CsCr2F6 in Pnma, no. 62; r2SCAN+U; crystallographic density Dx: 4.21 g/cm^3; decomposition energy ΔEd (compound minus competing phases): -9 meV/atom
AcCu3Te3 in R-3, no. 148; r²SCAN; crystallographic density Dx: 7.12 g/cm^3; decomposition energy ΔEd (compound minus competing phases): 95 meV/atom; E_coh: 3.80 eV atom⁻¹
CsRbSe2 in Imm2, no. 44; r²SCAN; crystallographic density Dx: 3.40 g/cm^3; decomposition energy ΔEd (compound minus competing phases): 19 meV/atom; E_coh: 2.73 eV atom⁻¹
NbCoSi in Pnma, no. 62; r²SCAN; crystallographic density Dx: 7.55 g/cm^3; decomposition energy ΔEd (compound minus competing phases): -108 meV/atom; E_coh: 5.97 eV atom⁻¹; DOS at the Fermi level: 0.25 per eV per atom